Calculated properties

Formula, System, Theory, Remark, net areal density of Rh atoms added per cycle at 300 °C [atoms/nm²]
"thermal ALD of Rh on Rh(211) from [RhCl(CO)2]2, then B2H6", "doses: 10 Pa for 2 s then 100 Pa for 10 s, with 5 s purges", a mean-field microkinetic model on RPBE//rev-vdW-DF2 (worse than guessing on published processes), "this model missed its lab check; every site acts as a step edge in the model; the model has no sink for the precursor's carbon, so any that stays limits growth; saturation is unsure, as dense layers rebuild the surface; unlimited, CVD-like growth from an endless supply of gas", 1200